First-principles data

1. reaction Mo((CH3)3CN)(N(CH3)2)2* → Mo(N(CH3)2)2* + (CH3)3CN* on Mo(110): harmonic transition-state theory on r²SCAN+rVV10//rev-vdW-DF2 (remark: the same calculation in rev-vdW-DF2 missed its lab check on barriers; the saddle has no imaginary mode on a rigid slab) log10 of the forward rate constant in s⁻¹ (200 °C) 5.5, log10 of the forward rate constant in s⁻¹ (300 °C) 6.7, log10 of the forward rate constant in s⁻¹ (400 °C) 7.6, log10 of the backward rate constant in s⁻¹ (300 °C, per site at unit coverages) -3.2
2. unsupported 6-cation-layer Hf0.5Zr0.5O2 (101) slab cleaved from the tetragonal P42/nmc phase, indexed on a 3.6 × 3.6 × 5.2 Å cell, Hf and Zr in alternate planes, bare, doped with 2 Y for Hf and 1 O vacancy per 45 Å² cell, dopants in the middle layers: r²SCAN on r²SCAN+rVV10 geometries (remark: not checked against measurements; the doped film is only metastable) solution energy (taking up bixbyite Y2O3 and giving off monoclinic HfO2) -0.210 eV per Y, magnitude of the change on doping in the vacuum-level step 0.47 eV
3. zinc-blende gallium arsenide in F-43m, Gd on the Ga site: DD-RSH-CAM (remark: this charge state isn't settled) distance from the Gd atom to its nearest neighbour, As (charge +2) 2.79 Å, displacement of the Gd atom from the lattice site (charge +2) 1.09 Å, distance from the Gd atom to its nearest neighbour, As (charge 0) 2.67 Å, displacement of the Gd atom from the lattice site (charge 0) 1.18 Å
4. InGaZnO4 in P2/m, Ag on Ga's site, Ga and Zn ordered in rows, charge +1, spin 1/2, about Cs symmetry, nucleus: O with 1 Ga at 1.86 Å, 1 Ag at 2.00 Å and 1 Zn at 2.02 Å, 3.48 Å from the atom with the most spin, mean of 2 alike: DD-PBE0 on HSE06 geometries isotropic ¹⁷O hyperfine coupling a -2.82 MHz, axial ¹⁷O hyperfine coupling b (A∥ = a + 2b) -10.5 MHz, net spin on the atom (in its Voronoi cell) 0.055 electrons